Calculated properties

| compound | space group | method | hole effective mass in the heaviest direction [mₑ] | energy separation between the highest and second-highest valence bands at the VBM k-point [eV] | minimum interband spacing to the next-higher band over near-edge electron states [eV] | minimum energy spacing between the highest and second-highest valence bands near the band edge [eV] | max(⟨me*⟩, ⟨mh*⟩) [mₑ] |
|---|---|---|---|---|---|---|---|
| Ga3AsS3 | Amm2 | r2SCAN | 44.66 | 0.26 | 0.09 | 0.26 | 1.23 |